Calculated properties

MS1 gives BaTeBr (space group Immm) (remark: doubtful) an electron effective mass of 0.18 m₀.
HSE06+D3(BJ) gives GeGaBiSe (space group P3m1, #156) an electron effective mass of 0.38 m₀.
HLE17 predicts that ordered Cd0.75Zn0.25Se0.5Te0.5 (space group R3m, #160) has an electron effective mass of 0.14 m₀.
AM05 gives MgCa5Te5S (space group Cm, #8) (+1.5% (100) biaxial strain) (remark: doubtful) an electron effective mass of 0.39 m₀.